Simulation summary

RPBE predicts that hexagonal diamond (C) ((10-10)-plane biaxial strain: -4.5%, cell clamped out of plane) has an energy relative to the unstrained cell of 105.1 meV/atom and a mean in-plane stress, positive in tension of -67.71 GPa.
HSE06@PBE predicts that Cd4Zn2S3Se3 [P3m1] (biaxial ε_∥ = +1.5%, (0001) plane) has a computed smallest direct gap of 1.454 eV.
rVV10 predicts that W2MoO6 [P3m1] (remark: doubtful: the gap is so narrow that the bands may be inverted) has a hole mass (harmonic mean over directions) of 0.491 m_e.
PBEsol+SOC predicts that Pb3C2Ge [P3m1] (at 1 GPa) has a volume of 22 Å³/atom.
mBJ gives Rb2Au2I5Cl [Cm] (biaxial ε_∥ = -1%, (100) plane) a computed smallest direct gap of 0.593 eV.
PBE+U gives Sr2NiAlO5 [Ima2] an energy of formation of -2.7 eV/atom.
GGA-PBE predicts that Sr2HfTiO6 [I4/m] (+2% uniaxial strain along [110]) (remark: doubtful) has a hole mass (harmonic mean over directions) of 1.864 m_e.
HSE06@PBE predicts that ZnSnPAs [I212121] has a computed band gap of 0.8 eV.
GGA-PBE predicts that CeMoSi [P4/nmm] has a density of states within about 0.2 eV of the Fermi level of 2.217 states/eV per atom.
PET-MAD-S 1.6 (machine-learned potential) gives Rb4PCl [P-6m2] an elastic constant C44 of 7.81 GPa and a Poisson's ratio (Hill average) of 0.353.
r²SCAN gives zinc-blende GeC [F-43m] (+1.2% uniaxial strain along [111]) a volume of 12 Å³/atom.
GGA-PBEsol gives Hf3CN2 [C2/m] a volume of 12 Å³/atom.